| Crystal | Space group | Theory | Result |
|---|---|---|---|
| InTlSeS | R3m | HSE06+D3 | average volume per atom 24.4 Å3/atom |
| Zr<sub>2</sub>Mg<sub>3</sub> | I4/mmm | r²SCAN | calculated density 3.72 g/cm³; E<sub>coh</sub> 3.32 eV/atom; electronic DOS g(E<sub>F</sub>) 0.526 per eV per atom |